Calculated properties

rutile GeO2 (P42/mnm), Cd on Ge's site, charge 0, spin 1, about D2h symmetry, nucleus: Ge with 6 O at 1.84 to 1.93 Å, 2.94 Å from the atom with the most spin, mean of 2 alike
functional: PBEsol on HSE06 geometries
remark: not a gapped ground state in this method; the isotropic part lacks core polarization
isotropic ⁷³Ge hyperfine constant: 4.73 MHz
b(⁷³Ge) (hyperfine tensor with A∥ = a + 2b): -0.07 MHz

germanium, Co on a lattice site (CoGe), at the measured lattice, charge -1, spin 1, about C3v symmetry, nucleus: Ge with 4 Ge at 2.44 to 2.45 Å, 6.18 Å from the atom with the most spin, mean of 6 alike
functional: DD-PBE0 on HSE06 geometries
remark: a mean over unlike nuclei or directions; sensitive to the k-mesh; the isotropic part lacks core polarization
isotropic ⁷³Ge hyperfine constant: -5.79 MHz
b(⁷³Ge) (hyperfine tensor with A∥ = a + 2b): -0.34 MHz

zincblende Si0.5Ge0.5, substitutional Ni on the Si site (NiSi), an ordered alloy, charge -1, spin 1/2, about Cs symmetry, nucleus: Ge with 1 Ni at 2.35 Å and 3 Si at 2.39 to 2.44 Å, 2.35 Å from the atom with the most spin, mean of 2 alike
functional: DFT-HSE06
remark: not the lowest state that a search found; not HSE06's ground state; the isotropic part lacks core polarization
isotropic ⁷³Ge hyperfine constant: -47.2 MHz
b(⁷³Ge) (hyperfine tensor with A∥ = a + 2b): -0.81 MHz